First-principles data

1. C_O point defect close to the interface of amorphous HfO2 on amorphous In2O3, at a depth of 2.3 Å in amorphous In2O3 from interface 1: HISS (remark: one site in one model; shallow levels aren't counted; includes a wider rearrangement of the stack; a lower state of another sort isn't counted) lowest-formation-energy charge state across the whole amorphous In2O3 band gap 6 e